Simulation summary

RuO2/o-Hf0.5Zr0.5O2/RuO2 stack in short circuit ((001)-oriented Pca2_1 film, O-terminated (100) electrodes), 8 cation planes thick, ordered alloy, rutile RuO2 strained to fit the film, abrupt single-domain model, polarization counted from cubic fluorite, with 1/2 O removed and 1/2 F added for each outermost cation at its top interface; PBEsol on r²SCAN+rVV10 geometries (remark: not checked against measurements; an electrode reconstructed; sensitive to spin; such voltages were far off in lab checks, mostly with the wrong sign); built-in voltage (top electron barrier minus bottom, at zero displacement field): -0.16 V
Pt(111)/w-Al0.67Sc0.33N(0001)/Pt(111) capacitor in short circuit, 8 cation planes thick, ordered alloy with zigzag chains of the rarer cation, fcc Pt strained to fit the film, abrupt single-domain model, with Ti in place of the metal of the electrode's first plane at its top interface; r²SCAN+rVV10 (remark: not checked against measurements; an electrode reconstructed; such voltages were far off in lab checks, mostly with the wrong sign); built-in voltage (top electron barrier minus bottom, at zero displacement field): -1.25 V
TaN/o-Hf0.5Zr0.5O2/TaN stack in short circuit ((001)-oriented Pca2_1 film, Ta-terminated (111) electrodes), 8 cation planes thick, ordered alloy, rock-salt TaN strained to fit the film, abrupt single-domain model, polarization counted from cubic fluorite, with 1/2 O added and 1/2 H added for each outermost cation at its top interface; TASK on r²SCAN+rVV10 geometries (remark: not checked against measurements; an electrode reconstructed; such voltages were far off in lab checks, mostly with the wrong sign); built-in voltage (top electron barrier minus bottom, at zero displacement field): -0.55 V